Simulation summary

C₂₄H₁₆ (No. 4), at 4 GPa | r²SCAN+D3(BJ) | electron band mass 1.70 mₑ
CV2 (P-3m1), -2.4% uniaxial strain along [0001] | r2SCAN meta-GGA | mean transverse strain ε_trans 0.446 %